r²SCAN gives Co2ZrSi2 in I4/mmm a shear elastic modulus of 125 GPa and a Young's modulus of 311 GPa.